First-principles data

Crystal, System, Functional, Remark, Result
oxygen atom at a regular site near the amorphous Al2O3/amorphous InGaZnO4 interface, "6.6 Å into the amorphous InGaZnO4 from interface 2, total charge +1, reaction: O-H → H on another O, sought towards the channel's middle", r2SCAN + harmonic transition-state theory, one path at one site in one model; may include a change elsewhere in the stack; only H's modes are counted; no tunnelling; not checked against measurements, "forward-rate isotope ratio, H over D, at T = 125 °C 3.5; forward-rate isotope ratio, H over D, at T = 400 °C 2.3"
an O vacancy near the interface of amorphous HfO2 on amorphous InGaZnO4, "1.5 Å into the amorphous HfO2 from interface 2, total charge +1, reaction: H in the O vacancy → the vacancy + H on a nearby anion", r2SCAN + harmonic transition-state theory, one path at one site in one model; only H's modes are counted; no tunnelling; not checked against measurements, "forward-rate isotope ratio, H over D, at T = 125 °C 2.1; forward-rate isotope ratio, H over D, at T = 400 °C 1.7; deuterium kinetic isotope effect (kH/kD) for the backward reaction at 125 °C 5.0; deuterium kinetic isotope effect (kH/kD) for the backward reaction at 400 °C 2.7"
a regular Si-N bond near the interface of nitrided SiO2 on Si(001), "1.5 Å into the amorphous SiO2 from interface 1, total charge 0, reaction: Si-N + H2O → Si-OH + H-N", r2SCAN + harmonic transition-state theory, "one path at one site in one model; only H's modes are counted, with one too many at the saddle; no tunnelling; not checked against measurements", "forward-rate isotope ratio, H over D, at T = 125 °C 1.8; forward-rate isotope ratio, H over D, at T = 400 °C 1.4; deuterium kinetic isotope effect (kH/kD) for the backward reaction at 125 °C 1.5; deuterium kinetic isotope effect (kH/kD) for the backward reaction at 400 °C 1.2"
near-interface oxygen vacancy in a-HfO2/a-InGaZn4O7, "5.5 Å into the amorphous HfO2 from interface 2, total charge +2, reaction: H in the O vacancy + H on a nearby anion → the vacancy + H2", r2SCAN + harmonic transition-state theory, "one path at one site in one model; the H2 is bound to the site; more than one step, with one saddle converged; the reactants have a lower arrangement; only H's modes are counted; no tunnelling; not checked against measurements", "forward-rate isotope ratio, H over D, at T = 125 °C 3.3; forward-rate isotope ratio, H over D, at T = 400 °C 2.1"